[HSE12] MgSnB4 (space group P6/mmm): density of states within about 0.2 eV of the Fermi level = 0.207 states/eV per atom
[PET-OMat-S (machine-learned potential)] Sn3GeSi2 (space group C2221): longitudinal speed of sound in a polycrystal = 4.426 km/s, transverse speed of sound in a polycrystal = 2.642 km/s, elastic Debye temperature = 284.4 K